According to RPBE on rescaled PBEsol geometries, adsorbed atomic H on the (110) surface of NiAl (space group Pm-3m) (unreconstructed, with the step along [1-11], on the vicinal (5 4 -1) surface with terraces 10.5 Å wide, one H per 9.9 Å of step, with H at the step, bonded to 1 Ni of the step's edge and 1 Ni of the terrace) (remark: not checked against measurements) has an energy relative to the best terrace site, lower of 2 distinct values of -0.05 eV and a relative energy vs. the lowest-energy terrace site, larger of 2 distinct values of -0.04 eV.